First-principles data

- Ga5Al3N4P4 (space group R3m): revTPSS calculated gap between filled and empty levels 0.000 eV
- TaSe2 (tantalum(IV) selenide), Nb-for-Ta substitution in a sheet, substitution level 1/12: PBEsol (remark: doubtful: a reported test of magnetic order or of stability may not show what is said of it) calculated gap between filled and empty levels 0.000 eV
- Cd2Hg4S3Se3 (space group Cm), As-for-Se substitution (site 1 of 3), 8.33% As doping: LDA calculated gap between filled and empty levels 0.000 eV
- antiperovskite Sr3SnO (space group Pm-3m), Y substituting for Sr, 1 in 21: optB88-vdW calculated gap between filled and empty levels 0.000 eV